* WRu3Si4 [R3], +0.75% shear strain between [11-20] and [1-100]: r²SCAN average nearest-neighbour interatomic distance 2.391 Å, min. W–1NN distance 2.454 Å, longest W–X distance (X = first-shell neighbor) 2.896 Å